Calculations on the initial uptake of bis(ethylcyclopentadienyl)ruthenium after the inhibitor acetylacetone (enol) (100 Pa; a full layer wherever it stays) on pristine Ru(0001) against a methylated amorphous SiO2 model of SiOCH bearing 2.8 Si-CH3 and 1.4 OH groups per nm² (precursor partial pressure 10 Pa) with transition-state theory on optB88-vdW//r²SCAN+rVV10 (no better than guessing on published processes) (remark: r2SCAN+rVV10 missed its lab check on sticking probabilities; first steps on ideal surfaces, not a film's selectivity; one patch of a glass that a learned potential made; the limits are for a further step that takes 1 s or no time; the slab may have a lower form; this approach missed its lab check on selectivity; uptake on Ru(0001) is rough; uptake on SiOCH may be too high) yield a lower limit of log10 of the uptake rate on Ru(0001) over that on SiOCH (150 °C) of 11.6 and a upper limit of log10 of the uptake rate on Ru(0001) over that on SiOCH (150 °C) of 15.3.